Calculated properties

Compound & Space group & System & Functional & Result \\
\hline
calcium cobalt ruthenium germanide CaCoRuGe$_{2}$ & I-4m2 & +2.4% uniaxial strain along [001] & MACE-MPA-0 (machine-learned potential) & elastic strain energy 2.645 meV per atom; uniaxial tensile stress (negative in compression) 2.026 GPa \\
tin platinum oxide SnPtO$_{4}$ & Cmmm & +1.5% biaxial strain in the (100) plane, other dimensions held & r2SCAN+D3(BJ) & elastic strain energy 9.803 meV per atom; average of the two in-plane principal stresses (tension taken as positive) 8.810 GPa \\